{"compound": "rhombohedral Bi3GaO6", "space_group": "R3, rhombohedral", "method": "DFT (PBE)", "density [g/cm³]": 8.647, "mean distance to the nearest neighbour [Å]": 2.135, "lattice constant a [Å]": 5.907, "lattice constant c [Å]": 15.11, "mean distance from Bi to its 6 nearest neighbours [Å]": 2.420}
{"compound": "rutile TiO2", "space_group": "P42/mnm", "system": "(001) surface, 5.9 Å film", "method": "WC", "calculated smallest direct gap [eV]": 2.613, "lab value": "bulk TiO2 (rutile, P42/mnm): smallest direct gap = 3.2 eV"}
{"compound": "monoclinic ReWMo2P4I4", "space_group": "Pm, monoclinic", "method": "optB86b-vdW", "energy of formation [eV per atom]": -0.07}
{"compound": "monoclinic In2GaAlAs4", "space_group": "Cm, monoclinic", "system": "(010) slab, 8.4 Å thick", "method": "MS2", "electron affinity [eV]": 3.90}